Sc2SnAs in R-3m, #166, Ti dopant on a Sc site, 1 in 14; DFT-HSE06; N(E) within ~0.4 eV of EF: 0.327 states/eV per atom
strontium zinc oxide in R-3m, #166, (11-20) facet, 7.6 Å film; DFT (LDA) (remark: doubtful: it includes the strain energy of another functional's geometry); surface energy σ: 0.6 J/m2
V6FeIr in Pm-3, #200; DFT-HSE06; N(E) within ~0.4 eV of EF: 0.464 states/eV per atom
layered perovskite strontium orthotitanate, (100) facet, 9.7 Å film; HISS; ionisation energy: 5.3 eV